{"formula": "amorphous phase of Al₂SiO₅", "case": "reaction Si-O + NH3 → Si-NH2 + H-O of one molecule with one Si-O bond, minimum over the sampled bonds of this type", "xc": "r2SCAN+rVV10", "remark": "barely checked against measurements; a learned potential made the glass; probably about 0.2 eV too low, to judge by coupled cluster on molecules; the search is unsure in glasses with a metal; the attacked bond doesn't fully break", "E(TS) − E(free molecule) − E(empty glass) [eV]": 0.52}
{"formula": "freestanding (-111)-oriented monoclinic ZrO₂ (P21/c) thin film with a thickness of 6 cation layers", "case": "pristine surface", "xc": "r2SCAN on r2SCAN+rVV10 geometries", "remark": "not checked against measurements", "surface energy (mean of both faces) [J m⁻²]": 1.14, "excess energy over the monoclinic bulk crystal (space group P21/c) [meV per cation]": 262.8, "magnitude of the vacuum potential step across the slab [eV]": 0.00}
{"formula": "Cu₆₅N₃₅ in the amorphous state", "case": "quenched from the liquid, stationary atoms", "xc": "PBEsol + Kubo-Greenwood", "remark": "the same calculation in r2SCAN missed its lab check on glasses; the cells have too few levels near the Fermi level for a sure extrapolation; the true value may be far higher, owing to localization; some light atoms bonded to each other; partly a metal with trapped N2 molecules; its elements have begun to separate, so it may depend on the cell's size; not fully relaxed; a learned potential made the glass", "ρ_0 [μΩ cm]": 771}
{"formula": "wz-AlN with a cation-site Yb concentration of 4.17%", "case": "fully relaxed, single Al₄₆Yb₂N₄₈ SQS", "xc": "DFT-r2SCAN", "remark": "the same calculation in r2SCAN+rVV10 missed its lab check", "optical dielectric constant normal to the c-axis": 4.29, "ε_zz^∞ (z ∥ c)": 4.47}
{"formula": "B–H bond cleavage in adsorbed BH on Cu(111), leaving B* and H*", "xc": "r2SCAN+rVV10//rev-vdW-DF2", "remark": "the same calculation in rev-vdW-DF2 missed its lab check", "E_TS − E_IS, with the adsorbed reactant as initial state [eV]": 1.20}
{"formula": "bare NiAl (110) substrate", "case": "F atom (bonded to Si, and to Al of the surface; one of 2 alike) of intact adsorbed SiF4, adsorption density 1.08 nm⁻²", "xc": "r2SCAN on r2SCAN+rVV10 geometries", "remark": "partly dissociated, with a bond stretched by over 18%", "ground-state partial charge on F from Bader analysis [e]": -0.91, "final-state partial charge on F from Bader analysis, including the charge of the core hole [e]": -0.13, "increase in the adsorbate's Bader electron population with the core hole (an overestimate of the charge transfer)": 0.48}
{"formula": "EtCp adsorbed on Co(0001)", "xc": "optB88-vdW//rev-vdW-DF2", "remark": "the same calculation in rev-vdW-DF2 missed its lab check", "ΔE_f [CH₄(g)/H₂(g) reference] [eV]": 5.38}
{"formula": "monoclinic hafnium oxide", "sg": "P2₁/c, #14", "case": "O-site C (C_O), charge +4, at a 3-fold site of O, C1 symmetry, local vibrational mode: the highest of 3, mainly a stretch of O-C", "xc": "DFT-r2SCAN", "proportion of the vibrational mode's kinetic energy localised on the carbon of the defect": 0.61, "normalized kinetic energy distribution (KED) weight in the mode for a neighboring O atom 1.30 Å away from the defect's C": 0.33, "normalized kinetic energy distribution (KED) weight in the mode for a neighboring O atom 1.33 Å away from the defect's C": 0.05}